YRe3B4 (space group P63/m)
functional: DFT (PBE)
ΔHf: -0.34 eV/atom

platinous bromide (space group C2/m)
functional: rev-vdW-DF2
ΔHf: -0.13 eV/atom
expt.: PtBr2 (phase not stated): formation enthalpy = -19.2 kcal/mol (298 K)

Zn2TeCl2 (space group P212121)
functional: r2SCAN+D4
ΔHf: -1.04 eV/atom

CaAuSi (space group P-6m2), spin polarisation off
functional: DFT (r2SCAN)
ΔHf: -0.71 eV/atom

TlSnCl2F (space group Imm2)
functional: r2SCAN+rVV10
ΔHf: -1.58 eV/atom

Ni4Fe4Ge3O16 (space group Pm)
functional: DFT (r2SCAN)
ΔHf: -1.56 eV/atom

cotunnite-type calcium dihydride
functional: DFT (r2SCAN)
ΔHf: -0.67 eV/atom
expt.: formation enthalpy = -45.1 kcal/mol (orthorhombic, C29 type)

PbFeBr4 (space group C2/m)
functional: r2SCAN+rVV10
ΔHf: -0.82 eV/atom

Re6Co6Be (space group R-3m)
functional: DFT (r2SCAN)
ΔHf: 0.01 eV/atom

Sr3Tm4O9 (space group R3)
functional: DFT (r2SCAN)
ΔHf: -3.58 eV/atom

Ba2SnTcO6 (space group Fm-3m)
functional: DFT (r2SCAN)
ΔHf: -2.40 eV/atom

Rb2NiO3 (space group P-1)
functional: r2SCAN+U
ΔHf: -1.17 eV/atom